We ran DFT-r2SCAN on CoLa₂Sr₂N₄ [I4/mmm, #139] and found that its largest atomic moment is 2.05 μB, its magnetisation is 0.00 T and its lead of parallel spins over the best other order is -3 meV per magnetic atom.
When TaMnO₃F [Pmn2₁, #31] is calculated with r2SCAN+U, the largest atomic moment is 4.21 μB, the magnetisation is 0.00 T and the lead of parallel spins over the best other order is -14 meV per magnetic atom.
We ran DFT-r2SCAN on RhTcSrSi₂ [P4/nmm, #129] (remark: the magnetic order is undecided) and found that its largest atomic moment is 0.80 μB, its magnetisation is 0.12 T, its size of the spin polarisation at Fermi level is 7 % and its lead of parallel spins over the best other order is 2 meV per magnetic atom.
We ran DFT-r2SCAN on VHf₂N₃ [Immm, #71] and found that its largest atomic moment is 1.86 μB, its magnetisation is 0.38 T, its size of the spin polarisation at Fermi level is 38 % and its lead of parallel spins over the best other order is 6 meV per magnetic atom.
When Gd₂KCl₄F₃ [Cmmm, #65] is calculated with DFT-r2SCAN, the largest atomic moment is 6.84 μB, the magnetisation is 0.68 T and the lead of parallel spins over the best other order is 0.0 meV per magnetic atom.
We ran r2SCAN+U on Cr2MoO5(OH) [Pmn21] and found that its largest atomic moment is 2.44 μB, its magnetisation is 0.84 T and its lead of parallel spins over the best other order is 19 meV per magnetic atom.
When CoFe₅P₂ [P1, #1] is calculated with DFT-r2SCAN, the largest atomic moment is 2.77 μB, the magnetisation is 1.66 T, the size of the spin polarisation at Fermi level is 52 % and the lead of parallel spins over the best other order is 26.9 meV per magnetic atom.
When MnBaO₂ [Cmcm, #63] is calculated with DFT-r2SCAN, the largest atomic moment is 2.52 μB, the magnetisation is 0.00 T, the size of the spin polarisation at Fermi level is 0.0 % and the lead of parallel spins over the best other order is -66 meV per magnetic atom.